HSE06 predicts that a Ge dangling bond (backed by two Si and one Ge) near the interface of SiO2 on relaxed Si0.5Ge0.5(001) (0.5 Å into the Si0.5Ge0.5 from interface 2, total charge 0, reaction: Ge• + HCl → Ge-Cl + H) (remark: one path at one site in one model; a route with other bond changes is lower; the released atom ends up bonded, not free; not checked against measurements) has a relative energy of the transition state (zero: separated neutral dangling bond and HCl gas molecule) of 1.44 eV.
HISS gives a Ge dangling-bond centre with two Ge and one Si neighbours near the interface of SiO2 and relaxed Si0.25Ge0.75(001) (0.5 Å into the Si0.25Ge0.75 from interface 2, total charge 0, reaction: Ge• + HCl → Ge-Cl + H) (remark: one path at one site in one model; the released atom ends up bonded, not free; an end point may not be fully relaxed; more than one step, with one saddle converged; not checked against measurements) a relative energy of the transition state (zero: separated neutral dangling bond and HCl gas molecule) of 1.21 eV.
RPBE predicts that a Si dangling bond (backed by three Si) near the interface of HfO2 on Si(001) (0.6 Å into the Si from interface 1, the upper (001) face of Si against HfO2, total charge 0, reaction: Si• + HCl → Si-Cl + H) (remark: one path at one site in one model; the bonds that change differ from those named; the released atom ends up bonded, not free; more than one step, with one saddle converged; no saddle lies above both ends; not checked against measurements) has a relative energy of the transition state (zero: separated neutral dangling bond and HCl gas molecule) of 1.90 eV.
HISS gives a near-interface Si dangling bond with two O and one Si back-bonds at SiO2 on Si(111) (1.4 Å into the amorphous SiO2 from interface 1, total charge 0, reaction: Si• + HCl → Si-Cl + H) (remark: one path at one site in one model; the released atom ends up bonded, not free; an end point may not be fully relaxed; more than one step, with one saddle converged; not checked against measurements) a relative energy of the transition state (zero: separated neutral dangling bond and HCl gas molecule) of 0.88 eV.